DFT results

| Crystal | Space group | System | Method | Remark | Result |
|---|---|---|---|---|---|
| densified form of amorphous SiO₂ | - | reaction Si-O + H2O → Si-OH + H-O of one molecule with one Si-O bond, one bond chosen as representative, 1.63 Å long, coordination 4 O at the attacked Si and 2 Si at the leaving O, angle at that O 131° | PBE0-D3(BJ) on r2SCAN+rVV10 geometries | barely checked against measurements; the glass is a bond-switching model; probably about 0.2 eV too low, to judge by coupled cluster on molecules; the attacked bond doesn't fully break | transition-state energy (relative to the free gas and the empty glass) 1.73 eV |
| metathesis reaction WO₂Cl₂ + Si₂H₆ → WH(O)₂Cl + SiH₃SiH₂Cl in the gas phase | - | - | ωB97M-V//ωB97X-D3(BJ) | not checked against measurements | activation enthalpy at 298 K (from separated reactants, singlet path) 99.6 kJ/mol |
| amorphous phase of InGaZnO₄ (270 K/ps quench) | - | O atom (bonded to 3 In and 2 Zn; to 1 In and 2 Zn without the defect; 3.71 Å from the defect) at interstitial H (charge +1; as a hydroxyl; nearest metals Ga at 2.4 Å, Zn at 2.5 Å, Zn at 2.6 Å, In at 2.9 Å and Zn at 2.9 Å) | HSE06 on r2SCAN geometries | such values missed their lab check; a learned potential made the glass; includes a lasting rearrangement of the glass | quadrupole coupling C_Q of ¹⁷O -2.17 MHz |
| BN | F-43m | H on N's site, charge +1, 1 unpaired electron | r2SCAN | - | on-site force constant of H (softest direction) 4.0 eV/Å²; on-site force constant of H (intermediate direction) 4.2 eV/Å²; on-site force constant of H (stiffest direction) 16.6 eV/Å² |
| 4H-carborundum | - | Cl–vacancy defect pair (Cl_C–v_C), energetically preferred configuration in each charge state | r2SCAN | not checked against measurements | lowest principal value of the elastic dipole (positive if it expands the crystal) (charge +3, Fermi level at the valence band top) 4.9 eV; middle principal value of the elastic dipole (positive if it expands the crystal) (charge +3, Fermi level at the valence band top) 12.9 eV; highest principal value of the elastic dipole (positive if it expands the crystal) (charge +3, Fermi level at the valence band top) 23.1 eV |
| clean monoclinic HfO₂(001) slab | - | C atom (bonded to 3 H and C) of intact adsorbed EtSH, adsorbed at an areal density of 0.95/nm² | r2SCAN ΔSCF on r2SCAN+rVV10 geometries | its lab check passed, but had no case like this; the surface is metastable, as it has a lower form; at best metastable, as a reacted form is lower | core-level C 1s binding energy (from the vacuum level of the adsorbate-free surface, calibrated to one measured line) 290.74 eV |
| t-Hf₀.₅Zr₀.₅O₂ (space group P42/nmc) with uncompensated vacancies on 3.12% of the O sublattice | - | fully relaxed Hf₁₆Zr₁₆O₆₂ supercell, one special quasi-random structure | r2SCAN+rVV10 | - | volume per cation site 33.13 Å³ |
| AlCl₃ on AlN(101̄0) with full NH₂ coverage of the top Al atoms and full H coverage of the top N atoms (one per atom) | - | molecularly adsorbed at 1.08 per nm² | r2SCAN+rVV10 | not checked against measurements; counts from the monomer, though the vapour can be largely dimers | adsorption energy (negative if bound) -2.47 eV |
| monoclinic (P21/c) HfO2 with N on 3.12% of the anion sites and F on 3.12% of the anion sites | - | unstrained Hf₃₂O₆₀N₂F₂ supercell | LDA | not checked against measurements | mean optical permittivity 5.01 |
| reaction Ru(C2H5)Cp(CO)2* + H* → RuCp(CO)2* + C2H6* on Ru(10-15) | - | - | rev-vdW-DF2 | a much lower path may exist | Ru-C distance in the transition state (breaking bond) 2.25 Å; C-H distance in the transition state (forming bond) 1.76 Å; magnitude of the transition state's imaginary frequency (rigid slab) 264 cm-1; net Bader charge on the adsorbate in the transition state -0.64 e; zero-point correction to the forward barrier 0.14 eV |
| a-SiN:H with 20 at.% H (Si₄₄N₆₂H₂₆ model) | - | reaction Si-H + HBr → Si-Br + H2 of one molecule with one Si-H bond, for one typical Si–H bond of length 1.48 Å, with Si bound to 2 H and 2 N and the departing H bound to 1 Si | rev-vdW-DF2 on r2SCAN+rVV10 geometries | barely checked against measurements; the glass is a bond-switching model; other bonds change too; probably about 0.2 eV too low, to judge by coupled cluster on molecules | transition-state energy (relative to the free gas and the empty glass) 1.80 eV; activation barrier (from the molecule's lowest state beside the bond) 0.10 eV |
| AlN:In (33.3 cat%), layered hexagonal structure with the layers fixed flat | - | ε_xx = ε_yy = +2% referred to the wurtzite phase's (0001) plane, one SQS realization, Al₃₂In₁₆N₄₈ | LDA | not checked against measurements | lattice constant a 3.284 Å; lattice constant c 4.684 Å |
| the gas-phase reaction SnH3(OiPr) → SnH4 + Me2CO | - | - | transition-state theory on ωB97M-V//PBE0-D3(BJ) | not checked against measurements | log10 of the high-pressure rate constant in s⁻¹ (200 °C) -10.1; log10 of the high-pressure rate constant in s⁻¹ (300 °C) -6.1; log10 of the high-pressure rate constant in s⁻¹ (400 °C) -3.2 |
| a-Si₃N₄ with 4.3 NH₂/nm² and 4.3 NH/nm² | - | C atom (bonded to 3 H and C; one of 3 alike) of intact adsorbed AlEt3, adsorbed at an areal density of 0.86/nm² | PBEsol ΔSCF on r2SCAN+rVV10 geometries | its lab check passed, but had no case like this; one small patch, and a learned potential made the glass; the surface is metastable, as it has a lower form | core-level C 1s binding energy (from the vacuum level of the adsorbate-free surface, calibrated to one measured line) 288.14 eV |
| rutile TiO2 | P42/mnm | interstitial H next to interstitial H, charge 0, spin 1, about C1 symmetry, nucleus: O with 3 Ti at 1.87 to 2.03 Å, 5.85 Å from the atom with the most spin | HSE06 | the sign means little, as η is near 1 | quadrupole coupling eQVzz/h of ¹⁷O 1.41 MHz; field-gradient asymmetry η 0.91 |
| Pca2₁ Hf₀.₅Zr₀.₅O₂ with 6.25% Ge on the cation sites | - | film orientation (001), biaxial strain -2%, alloy model: one Hf₁₅Zr₁₅Ge₂O₆₄ SQS, domain state: single, tensor axes: 1 = long axis, 3 = P direction from the fluorite reference | r2SCAN+rVV10 | not checked against measurements | elastic constant C44 92 GPa; elastic constant C55 92 GPa; elastic constant C66 139 GPa |
| gas-phase electron-impact dissociative ionization e + IrOF₃ → IrOF₂⁺ + F + 2e | - | - | CCSD(T)//ωB97X-D3(BJ) | not checked against measurements; some of this molecule's thresholds have a large triples correction | thermochemical threshold energy at 0 K 13.34 eV |
| polar orthorhombic (Pca21) HfO2 with Se on 6.25% of the anion sites | - | stress-free conditions, Hf₃₂O₆₀Se₄ computational cell, concerted polarization reversal of the whole cell via the tetragonal state | r2SCAN+rVV10 | the tetragonal structure is no minimum here, so the path may pass by others | mean travel of the anions relative to the cations 0.745 Å; effective charge of an anion over its travel -1.95 e |
| pair of Ga₂S₃ monolayers isostructural with α-In₂Se₃ and stacked fourfold side to fourfold side as AcBbA (lower) and BcCaB (upper) | - | stacking notation starts at the bottom, capitals mark anions | rev-vdW-DF2 with spin-orbit coupling | not checked against measurements | valence band maximum relative to the vacuum above (at 0.31 of the way from Γ to M) -6.957 eV; share of the valence band maximum on layer 1 from the bottom 2 %; share of the valence band maximum on layer 2 from the bottom 98 %; conduction band minimum relative to the vacuum above (at Γ) -5.462 eV; share of the conduction band minimum on layer 1 from the bottom 50 %; share of the conduction band minimum on layer 2 from the bottom 50 % |
| [Ga(NH₃)(OH)(H₂O)₄]²⁺(aq) | - | octahedral coordination, spin singlet | ωB97M-V/SMD//B3LYP-D4 with no outer waters | - | intrinsic atomic orbital charge on Ga 1.36 e; intrinsic atomic orbital charge on the ammonia ligand 0.31 e; mean intrinsic atomic orbital charge per water ligand 0.22 e; intrinsic atomic orbital charge on the hydroxide ligand -0.55 e; intrinsic atomic orbital charge on the most positive H 0.448 e |
| tetragonal rutile tin(IV) oxide | - | C dopant on an O site (C_O), charge -1, spin 1/2, about C2v symmetry, nucleus: O with 3 Sn at 1.99 to 2.12 Å, 2.72 Å from the atom with the most spin | r2SCAN on HSE06 geometries | - | quadrupole coupling eQVzz/h of ¹⁷O 5.55 MHz; net spin on the atom (in its Voronoi cell) 0.002 electrons |
| niobium disilicide | P6₂22 | O atoms dispersed at random in the lattice interstices, concentration of 3.2 per 100 host sites, no thermal vibrations, isotropic average | LDA + Kubo-Greenwood on PBEsol geometries | not checked against measurements | residual resistivity 114 μΩ cm; residual resistivity per defect concentration 36 μΩ cm per % of sites |
| NiAl | Pm-3m | 0.2 at.% excess Ni | PBEsol + dilute-defect thermodynamics | the same calculation in r2SCAN missed its lab check on diffusion in compounds; a lower path may exist | effective activation energy at 300 °C of diffusion by the divacancy, formation plus migration 3.34 eV; effective activation energy at 300 °C of diffusion by the Al interstitial, formation plus migration 6.11 eV |
| reaction Mo(N(CH3)2)3* → Mo(N(CH3)2)2* + N(CH3)2* on Si-terminated hexagonal MoSi2(10-11) | - | - | harmonic transition-state theory on optB88-vdW//rev-vdW-DF2 | the same calculation in rev-vdW-DF2 missed its lab check on barriers; the saddle has no imaginary mode on a rigid slab | log10 of the forward rate constant in s⁻¹ (200 °C) 12.0; log10 of the forward rate constant in s⁻¹ (300 °C) 12.1; log10 of the forward rate constant in s⁻¹ (400 °C) 12.2; log10 of the backward rate constant in s⁻¹ (300 °C, per site at unit coverages) 2.0 |